DFT results

PBEsol on HSE06 bands with spin–orbit coupling predicts that Al1 N2 Sc1 (P4̄m2, No. 115) (-1% equibiaxial strain in (001)) has a hole mobility at 300 K (in the strained plane, on average) of 31.01 cm²/(V s).